- InGaZnO4 (space group P2/m), Zn–Si complex (Zn_Ga–Si_Ga), Ga and Zn ordered in rows, charge 0, C1 symmetry, local vibrational mode: the highest of 4: HSE06 at r²SCAN's lattice (remark: its lab check passed, but had no case like this) harm. freq. 920 cm⁻¹
- acetone adsorbed on dried amorphous SiO2, with strained, exposed Si and 1.4 free OH per nm², coverage 0.69 per nm², reacted: its O on 1 Si, 1 of its C on 1 O, inserted into a surface bond, and in the surface 1 Si-O bond opened: HSE06-D3//r²SCAN+rVV10 (remark: the same calculation in r2SCAN+rVV10 missed its lab check; one small patch, and a learned potential made the glass; the surface is metastable, as it has a lower form; other products may be lower) reactive adsorption energy E_ads vs. gas-phase adsorbate (more negative = stronger binding) -2.29 eV
- amorphous Al2O3 film surface with an areal OH density of 7.2/nm², reaction O-H* + MoCl5 → O-MoCl4* + HCl at a full inhibitor layer of 1,2,4-triazole (bound by triazole + OH* → C2H2N3* + H2O; 2.7 per nm²), lateral cell area: 1.11 nm²: optB88-vdW//r²SCAN+rVV10 (remark: not checked against measurements; one patch of a glass that a learned potential made; the slab has a lower form) energy of the transition state with respect to the separated reactants -0.50 eV, barrier height measured from the adsorbed state 1.26 eV, increase in TS energy caused by the inhibitor, relative to the uninhibited surface, each at its best site 0.73 eV, reaction energy to the adsorbed products, relative to the separated reactants -1.37 eV, energy of the separated products relative to the separated reactants -1.00 eV
- protonation of adsorbed acac by HCOOH* to form Hacac* and HCOO* on Ru(0001), Hacac: acetylacetone (enol), acac: acetylacetonate: RPBE//rev-vdW-DF2 (remark: not checked against measurements) ΔrE for separately adsorbed species -0.38 eV
- Si-I, N–C complex (N_i–C_Si), charge +1, Cs symmetry, atom: the defect's C, with 4 Si as neighbours: DFT-r2SCAN on-site IFC along the stiffest principal axis (rest of the lattice fixed) 19.2 eV/Å², middle eigenvalue of the on-site force-constant matrix with all other atoms held fixed 12.4 eV/Å², lowest eigenvalue of the single-atom Hessian (all other atoms frozen) 11.3 eV/Å²
- amorphous HfO2 with 6.7 OH per nm², C atom (bonded to 3 H and C; one of 2 alike) of intact adsorbed acetylacetone (enol), coverage 0.84 per nm²: HSE06 ΔSCF on r²SCAN+rVV10 geometries (remark: not checked against measurements; one small patch, and a learned potential made the glass) C 1s binding energy shift relative to C bonded to 3 H and C in gas-phase Hacac (1.50 Å from its heavy neighbor) -0.91 eV
- zinc-blende GaP (space group F-43m), C on P's site, charge -1, no free-carrier scattering, 1e20 defects/cm³: PBEsol (partly with r²SCAN force constants) + T-matrix and Boltzmann transport (remark: the same calculation in r2SCAN missed its lab check on dopants that give free carriers; the defect's scattering is probably a little low) mean defect scattering rate of 0.5 THz phonons 0.0021 ns⁻¹, mean defect scattering rate of 1 THz phonons 0.047 ns⁻¹, mean defect scattering rate of 1.5 THz phonons 0.36 ns⁻¹, mean defect scattering rate of 2 THz phonons 2.5 ns⁻¹, mean defect scattering rate of 3 THz phonons 42 ns⁻¹